First-principles data

Crystal  Symmetry  Theory  Remark  Formation enthalpy [eV per atom]
Zr3S4Se2  P3m1  SCAN  doubtful: it includes the strain energy of another functional's geometry  -1.7